First-principles data

WMoN2 (Imm2) / SevenNet-l3i5 (machine-learned potential) / volume: 10.4 Å³/atom
cubic PdFeMnSi (F-43m) / MS2 / density of states within about 0.4 eV of the Fermi level: 0.370 states/eV per atom / spin polarisation near the Fermi level: 71.44 % / largest spin moment on one atom: 3.361 μB
monoclinic Sn<sub>2</sub>ZnMg<sub>3</sub>O<sub>8</sub> (Pm) / DFT (PBE) / density: 5.156 g/cm³ / mean distance to the nearest neighbour: 2.037 Å / lattice constant a: 5.206 Å / lattice constant b: 3.131 Å / lattice constant c: 9.952 Å / β of the conventional cell: 90.25 °
tetragonal GePb<sub>2</sub> (I-4m2), neutral vacancy on the lead sublattice (VPb) (next to 4 Ge), 30 atoms per supercell / r2SCAN meta-GGA / density of states within about 0.4 eV of the Fermi level: 0.373 states/eV per atom
rhombohedral MoSeTe (R3m), freestanding sheet, 2-layer stack / PBE+D3(BJ) (remark: doubtful) / electron affinity: 3.41 eV
monoclinic NbTa<sub>2</sub>Hf<sub>2</sub>C<sub>5</sub> (C2/m), sulfur substitutional on carbon (SC) (next to 1 Hf, 2 Nb and 3 Ta), 1 of 15 replaced / r2SCAN meta-GGA / substitution energy: 0.64 eV
rhombohedral RhTi (R-3m), (11-20)-oriented surface, 5.9 Å thin film / DFT (PBE) / density of states within about 0.2 eV of the Fermi level: 1.020 states/eV per atom
tetragonal W<sub>3</sub>Ge<sub>2</sub>Si<sub>4</sub> (I4/mmm), aluminum substitutional on germanium (AlGe), 25% Al-doped / DFT (PBE) (remark: doubtful) / density of states within about 0.4 eV of the Fermi level: 0.224 states/eV per atom